First-principles data

trigonal silver(I) iodide [P3̄m1] | r²SCAN+D4 | density: 6.00 g/cc | decomposition energy ΔEd (compound minus competing phases): -88 meV/atom; vs expt.: AgI (α (hexagonal), P63mc): density 5.683 g/cm³ (303 K)